Simulation summary

We ran r2SCAN on InPtSr (P-62m, No. 189) and found that its shortest Pt–In distance is 2.87 angstrom and its shortest Sr–Pt distance is 3.16 angstrom.